Ba3 Cl2 O5 Tm2 in I4/mmm, no. 139 / DFT-r2SCAN / mean Bader basin volume (Ba): 24.6 Å³ / mean Bader basin volume (Tm): 12.3 Å³ / mean Bader basin volume (O): 15.3 Å³ / mean Bader basin volume (Cl): 30.6 Å³
Ni12AlGe3 in P4/mmm / DFT-r2SCAN / mean Bader charge (Ni): -0.23 e / mean Bader charge (Al): 2.05 e / mean Bader charge (Ge): 0.22 e
Cr1 Mg1 Mn1 S4 in C2/c, no. 15 / r2SCAN shifted to the HSE06 gap / refractive index at long wavelengths: 3.20 / electronic permittivity: 10.2 / refractive index at 589 nm: 2.78 / birefringence at long wavelengths: 0.455 / birefringence at 589 nm: 0.563 / onset of direct absorption at 1 per μm: 0.92 eV
K3 La2 S6 Sc1 in C2/m, no. 12 / r2SCAN+rVV10 / mean Bader basin volume (K): 21.2 Å³ / mean Bader basin volume (La): 21.2 Å³ / mean Bader basin volume (Sc): 10.7 Å³ / mean Bader basin volume (S): 34.0 Å³
La5ZnGa4 in P4/mmm / DFT-r2SCAN / bulk modulus: 54 GPa
La2 Se4 Sr1 Y1 in P2/m, no. 10 / r2SCAN+rVV10 / plasma frequency: 4.12 eV / rms Fermi velocity: 6.20 ×10⁵ m/s / resistivity times mean free path: 19.0 ×10⁻¹⁶ Ω m² / lowest plasma frequency: 3.99 eV / highest plasma frequency: 4.29 eV / resistivity times mean free path along best axis: 18.0 ×10⁻¹⁶ Ω m²
Cd1 Cr1 F6 Rb1 in Imma, no. 74 / r2SCAN+U / energy of formation: -2.89 eV per atom
I2 Np1 O2 Pr1 in P4mm, no. 99 / r2SCAN+rVV10 shifted to the HSE06 gap / refractive index at long wavelengths: 2.11 / electronic permittivity: 4.46 / refractive index at 589 nm: 2.17 / birefringence at long wavelengths: 0.124 / birefringence at 589 nm: 0.146 / Abbe number: 23
As1 La1 Sr1 Te1 in R3m, no. 160 / r2SCAN+rVV10 / energy above hull: 73 meV/atom / cohesive energy: 4.80 eV/atom / density: 5.39 g/cm³ / formation energy with spin-orbit coupling: -1.862 eV/atom
Al8 Ca1 Ni4 in I4/mmm, no. 139 / DFT-r2SCAN / colour CIELAB (L*): 74 / colour CIELAB (a*): 1 / colour CIELAB (b*): -8 / colour CIELAB (C*): 8
Al1 Cu1 Pt2 Y1 in I-4m2, no. 119 / DFT-r2SCAN / width of hyperbolic range: 0.00 eV / mean interband ε2 from 800 to 2500 nm: 44
Ir1 Mg1 Sc2 in P4/mmm, no. 123 / DFT-r2SCAN / mean Bader basin volume (Sc): 12.6 Å³ / mean Bader basin volume (Mg): 20.2 Å³ / mean Bader basin volume (Ir): 32.2 Å³
C10H10Br8N2Sn in P-1, no. 2 / r2SCAN+rVV10 / distance to the next valence band: 0.02 eV
Ba2 H6 Mn1 O6 in P21/c, no. 14 / r2SCAN+U / electron density of states mass: 0.43 m_e / effective density of conduction states at 300 K: 7.1e+18 per cm³ / distance to the next conduction band of its spin: 1.29 eV / hole mass: 23 m_e / hole density of states mass: 12 m_e / effective density of valence states at 300 K: 1e+21 per cm³
Eu1 Ga1 in C2/m, no. 12 / DFT-r2SCAN / elastic constant (C44): 7.7 GPa / elastic constant (C55): 31.6 GPa / elastic constant (C66): 19.9 GPa / elastic constant (C15): 1.0 GPa / elastic constant (C25): -6.5 GPa / elastic constant (C35): 11.1 GPa
C10H12O4 in P-1, no. 2 / r2SCAN+rVV10 / bulk over shear modulus: 2.03 / longitudinal sound speed: 4.10 km/s / transverse sound speed: 2.23 km/s / mean sound speed: 2.49 km/s / Debye temperature: 359 K / minimum lattice thermal conductivity: 1.1 W/(m K)
Gd1 O4 Sr2 in Pbam, no. 55 / DFT-r2SCAN / shear modulus: 43.8 GPa / Young's modulus: 114 GPa / Poisson ratio: 0.31 / density: 5.85 g/cm³ / hydrostatic bulk modulus: 95.9 GPa / universal anisotropy index: 0.39
P1 Ru2 W1 in P4/mmm, no. 123 / DFT-r2SCAN / nearest neighbours (Ru–P): 2.45 Å / nearest neighbours (W–Ru): 2.79 Å
Cr3 O12 Tl2 in Pbcn, no. 60 / DFT-r2SCAN / distance to the next valence band: 0.00 eV
ordered Mg0.5Zn0.5S in Pna21, no. 33 / DFT-r2SCAN / elastic constant (C11): 105 GPa / elastic constant (C12): 55.0 GPa / elastic constant (C13): 44.0 GPa / elastic constant (C22): 104 GPa / elastic constant (C23): 45.9 GPa / elastic constant (C33): 115 GPa
Bi2 Se1 Y3 in Immm, no. 71 / r2SCAN+rVV10 / volume: 28.6 Å³ per atom
C15H19NO2S in P-1, no. 2 / r2SCAN+rVV10 / quadrupole coupling size (S): 3.55 MHz / highest NQR line (S): 1.85 MHz
Sr3Mg3Ag8 in Immm / DFT-r2SCAN / volume: 23.6 Å³ per atom
Bi6 Ca1 O20 V4 in P-1, no. 2 / DFT-r2SCAN / electrons per atom (filled shells, O 2p): 4.9 / band centre from the valence band top (filled shells, O 2p): -2.42 eV